Calculated properties

r2SCAN-D4/SMD//B3LYP-D4 run on cleavage of the Al–As bond by HF in water for the Al(OH)2(H2O)-AsH2 cluster model of AlAs, with 3 extra explicit water molecules and 1 M etchant, route where the new group first attaches to the metal (remark: this method missed its lab check; the metal has fewer neighbors than in many solids, so may react far more easily than its film; the metal may hold too few waters; ωB97M-V's barriers on metals are below measured ones) finished: Gibbs energy of activation at 25 °C taken as the largest increase from the reactants or any preceding minimum = 40.1 kJ mol⁻¹, log10 k (Eyring, per bond, k in s⁻¹, 25 °C, 1 M etchant) = 5.8
LC-ωPBE-D3(BJ)/SMD//B3LYP-D4 run on Si-O hydrolysis of SiF3-OTi(OH)3 (Ti silicate cluster) aided by H3PO4(aq), extra explicit waters: 3, etchant: 1 M, mechanism: associative, path: alternative to the lowest found (remark: this method missed its lab check; the metal has fewer neighbors than in many solids, so may react far more easily than its film; the metal may hold too few waters; forms with a further bridge, which can be much lower, were left out) finished: Gibbs energy of activation at 25 °C taken as the largest increase from the reactants or any preceding minimum = 57.6 kJ mol⁻¹